[DFT (PBEsol)] Rb3Ca2Cl7 (I4/mmm), +2% biaxial strain in the (110) plane: calculated smallest direct gap = 4.999 eV
[HSE06@PBE] LiAgTa2O6 (R3), -3% biaxial strain in the (0001) plane: calculated smallest direct gap = 4.155 eV